Calculated properties

When the (010) surface of ZrO2 [C2/m] (16.3 Å film) is calculated with PBEsol, the ionization potential (IP) is 6.47 eV. We ran HSE06 on Cu2ZnSiTe4 [P1, no. 1] and found that its volume per atom is 27.0 Å³ per atom. We ran r2SCAN on the (311) surface plane of Cu3Sn [Pm-3m, no. 221] (10.3 Å thick film) and found that its average nearest-neighbour interatomic distance is 2.550 Å, its vertical distance between the film's topmost and bottommost nuclei is 9.418 Å and its shortest interatomic distance d_min is 2.428 Å. We ran PBEsol on the (11-20) surface plane of La2NiZnO6 [R-3, no. 148] (11.0 Å thick film) and found that its calculated band gap is 0.52 eV. When the (010) surface plane of ordered In0.5Ga0.5P [Cm, no. 8] (10.0 Å thick film) is calculated with LDA, the ionization potential (IP) is 5.42 eV. We ran vdW-DF on the Br(Te) defect in Sc3PTe [P21/m, no. 11] (1 out of 6) and found that its electronic density of states near the Fermi level (within about 0.4 eV) is 0.839 states/eV per atom. We ran PBEsol on Fe substituting for Mn in Mn2Ni5Si [Pbam] (1 in 8) and found that its electronic density of states near the Fermi level (within about 0.4 eV) is 0.699 states/eV per atom, its spin polarisation in the vicinity of the Fermi level is -26.17 %, its net magnetic moment of the simulation cell (spin only) is 36.8 μB and its largest single-site spin moment (m_max) is 3.272 μB. We ran PET-OMAD-S (machine-learned potential) on Ti4MoIr5 [P4/mmm, no. 123] and found that its Hill shear modulus is 86.36 GPa, its aggregate Young's modulus Y (VRH) is 231.8 GPa, its stiffness matrix element C11 is 411.7 GPa, its stiffness matrix element C12 is 120.5 GPa, its stiffness matrix element C13 is 195.4 GPa and its stiffness matrix element C33 is 356.8 GPa. We ran PET-MAD-S 1.6 (machine-learned potential) on BaPdCuSi [R3m, no. 160] and found that its stiffness matrix element C44 is 13.24 GPa and its polycrystalline Poisson's ratio ν (Hill average) is 0.329. When the (110) surface plane of HfFeRhAl [F-43m, no. 216] (10.8 Å thick film) is calculated with r2SCAN, the magnetic moment per atom is 0.21 μB/atom. When the (10-10) surface plane of BaZrNb2O8 [P-3m1, no. 164] (5.1 Å thick film) is calculated with WC (remark: doubtful: it includes the strain energy of another functional's geometry), the surface energy γ is 1.65 J m⁻². We ran r2SCAN on the (001) surface plane of Ni5Cu4 [I4/mmm, no. 139] (5.2 Å thick film) and found that its vacuum work function is 4.76 eV. When a film, in (100) orientation, of ScFeSi (ca. 10 Å thick, in the ordered crystal's own setting, outermost Fe sites occupied by Co) is calculated with PBEsol, the electronic density of states near the Fermi level (within about 0.2 eV) is 0.747 states/eV per atom, the spin polarisation in the vicinity of the Fermi level is -0.66 % and the largest single-site spin moment (m_max) is 0.414 μB. We ran r2SCAN on the Al(Co) (q = 0) defect (next to 8 Co and 4 Nb) in TiNbCo5Al [P4/mmm, no. 123] (simulation box of 32 atoms) and found that its average outward relaxation of the first-neighbor shell around the defect is 0.045 Å and its largest atomic shift in the host crystal is 0.152 Å. We ran r2SCAN on the V(Ge) (q = 0) defect in Ti3Nb2Ge3 [P63/mcm, no. 193] (simulation box of 32 atoms) and found that its electronic density of states near the Fermi level (within about 0.4 eV) is 0.715 states/eV per atom. We ran PBEsol on the Sb(Se) defect (3-fold site) in a sheet of ZrSe3 (16.7% Sb substitution) (remark: doubtful: the cells may differ in a second way, such as a distortion that only some of them made, so their differences needn't come from the stated change) and found that its electronic density of states near the Fermi level (within about 0.4 eV) is 0.317 states/eV per atom. When ordered InAs0.25Sb0.75 [I-42m, no. 121] is calculated with MACE-MPA-0 (machine-learned potential), the stiffness matrix element C44 is 25.89 GPa, the polycrystalline Poisson's ratio ν (Hill average) is 0.318, the theoretical Vickers hardness (Hv, empirical model) is 2.655 GPa, the aggregate compressional wave velocity VP is 3.491 km s⁻¹, the shear sound speed (polycrystalline) is 1.802 km s⁻¹ and the θD from elastic constants is 184.6 K. We ran GAM on the Si(Ni) (q = 0) defect in CoNi3Si4 [R3, no. 146] (supercell size: 32 atoms, reference: pure elements) (remark: doubtful: it includes the strain energy of another functional's geometry) and found that its defect formation enthalpy ΔHf is 3.07 eV. When the (100) surface plane of InGa2Sn [P4/nmm, no. 129] (9.8 Å thick film) is calculated with TM (remark: doubtful: it includes the strain energy of another functional's geometry), the surface energy γ is 0.59 J m⁻². We ran HSE06 on the Ta(Sc) defect in Sc2Pd4ZnIn [R-3m, no. 166] (1 out of 8) and found that its substitution energy E_sub is 2.07 eV. We ran HSE06 on the (101) surface plane of D1a WNi4 (6.0 Å thick film) and found that its calculated band gap is 0.00 eV. When the H(i) (q = 0) defect in Rh5GaS8 [F222, no. 22] (supercell size: 28 atoms, reference: pure elements) is calculated with PBEsol, the defect formation enthalpy ΔHf is -0.35 eV. We ran HSE06 on P substituting for Se (next to 1 Cd, 2 In and 1 Li) in LiCdInSe3 [Cm] (1 in 18) (remark: doubtful: it includes the strain energy of another functional's geometry) and found that its substitution energy E_sub is 2.71 eV. We ran PET-OMAD-S (machine-learned potential) on Ga3Al3Sb2PAs3 [Cm] and found that its ΔHf is -0.29 eV per atom. We ran PET-OMat-S (machine-learned potential) on In4Cu4BiSb3 [P-43m] and found that its compression modulus is 60 GPa. When the (10-10) surface plane of Hf2Ni4ZnAl [P-3m1, no. 164] (10.5 Å thick film) is calculated with PET-OMat-S (machine-learned potential), the surface energy γ is 2.33 J m⁻². We ran r2SCAN on CaCdFe2Ge4O12 [C2, no. 5] and found that its spin polarisation in the vicinity of the Fermi level is -87.51 %, its largest single-site spin moment (m_max) is 3.693 μB and its mixing energy relative to CaFeGe2O6 and CdFeGe2O6 in the C2/c structure is -2.907 meV per atom. When the H(i) (q = 0) defect in SrCuTeO6 [P312, no. 149] (supercell size: 27 atoms, reference: pure elements) is calculated with SevenNet-l3i5 (machine-learned potential), the defect formation enthalpy ΔHf is -1.52 eV. When Sc6CN2 [C2/m] is calculated with PET-OMAD-S (machine-learned potential) (remark: without LO-TO splitting), the highest-frequency Γ mode without LO–TO splitting is 547 cm^-1. We ran r2SCAN on ZrPt2Ag [I4/mmm, no. 139] and found that its lattice parameter along the a axis is 4.110 Å and its unit-cell edge length c is 7.954 Å. When MgPtIn [I4mm] is calculated with rev-vdW-DF2, the calculated band gap is 0.00 eV. We ran HSE06 on the (100) surface plane of MgIrZn2 [I4/mmm, no. 139] (7.6 Å thick film) and found that its calculated band gap is 0.00 eV.